First-principles data

At the PBE+D3 level, Bi4Si3O12 (I-43d) shows an energy of formation of -2.06 eV/atom.
According to r2SCAN0, orthorhombic CaSnO3 has an energy of formation of -2.50 eV/atom.